r²SCAN gives MgRa2B6O12 in R-3 a NN B–O separation of 1.32 Å, a NN Mg–O separation of 2.13 Å and a NN Ra–O separation of 2.83 Å.